First-principles data

crystal, symmetry, method, remark, result
hexagonal TaTi5, "P-62m, hexagonal", PBEsol, doubtful: the cell is unstable against strain in DFT, elastic stiffness c11 40.89 GPa; elastic stiffness c12 251.5 GPa; elastic stiffness c13 94.53 GPa; elastic stiffness c33 216.8 GPa; elastic stiffness c44 22.26 GPa
tetragonal AlCa2NaS4, "I-42m, tetragonal", PBEsol, doubtful: the cell is unstable against strain in DFT, elastic stiffness c11 81.62 GPa; elastic stiffness c12 28.46 GPa; elastic stiffness c13 24.65 GPa; elastic stiffness c33 18.83 GPa; elastic stiffness c44 7.91 GPa
Ag8SF6, R-3, SevenNet-0 (machine-learned potential), -, elastic stiffness c11 54.23 GPa; elastic stiffness c12 44.10 GPa; elastic stiffness c13 50.60 GPa; elastic stiffness c33 58.28 GPa; elastic stiffness c44 1.68 GPa
tetragonal Ga2MoVTa2, "P-4m2, tetragonal", PBEsol, doubtful: the cell is unstable against strain in DFT, elastic stiffness c11 238.3 GPa; elastic stiffness c12 255.1 GPa; elastic stiffness c13 121.5 GPa; elastic stiffness c33 371.0 GPa; elastic stiffness c44 49.47 GPa
Ga2Te2Se, I41md, PBEsol, doubtful: the cell is unstable against strain in DFT, elastic stiffness c11 59.10 GPa; elastic stiffness c12 12.77 GPa; elastic stiffness c13 5.79 GPa; elastic stiffness c33 32.08 GPa; elastic stiffness c44 12.79 GPa
tetragonal ZnCaO2, "P-4m2, tetragonal", LDA, doubtful: the cell is unstable against strain in DFT, elastic stiffness c11 185.7 GPa; elastic stiffness c12 214.5 GPa; elastic stiffness c13 80.20 GPa; elastic stiffness c33 63.91 GPa; elastic stiffness c44 15.73 GPa
tetragonal Cu2YGeP, "I4mm, tetragonal", PBEsol, doubtful: the cell is unstable against strain in DFT, elastic stiffness c11 200.1 GPa; elastic stiffness c12 56.83 GPa; elastic stiffness c13 94.17 GPa; elastic stiffness c33 155.4 GPa; elastic stiffness c44 -83.00 GPa
cubic Sc4O, "Pm-3m, cubic", r2SCAN, doubtful: the cell is unstable against strain in DFT, elastic stiffness c11 67.97 GPa; elastic stiffness c12 87.72 GPa; elastic stiffness c44 50.54 GPa
tetragonal PbHgS2, "P-4m2, tetragonal", PBE0+SOC, doubtful: the cell is unstable against strain in DFT, elastic stiffness c11 61.03 GPa; elastic stiffness c12 35.35 GPa; elastic stiffness c13 44.20 GPa; elastic stiffness c33 60.12 GPa; elastic stiffness c44 -33.02 GPa
tetragonal Zr3Te, "P4/mmm, tetragonal", MACE-MPA-0 (machine-learned potential), doubtful: the cell is unstable against strain in DFT, elastic stiffness c11 92.23 GPa; elastic stiffness c12 125.7 GPa; elastic stiffness c13 42.35 GPa; elastic stiffness c33 184.2 GPa; elastic stiffness c44 -19.75 GPa
cubic PdRu7, "Im-3m, cubic", HSE06, doubtful: the cell is unstable against strain in DFT, elastic stiffness c11 73.99 GPa; elastic stiffness c12 424.7 GPa; elastic stiffness c44 194.4 GPa
Ir2PdGa, P4/mmm, r2SCAN, doubtful: the cell is unstable against strain in DFT, elastic stiffness c11 437.4 GPa; elastic stiffness c12 91.84 GPa; elastic stiffness c13 238.2 GPa; elastic stiffness c33 312.3 GPa; elastic stiffness c44 164.1 GPa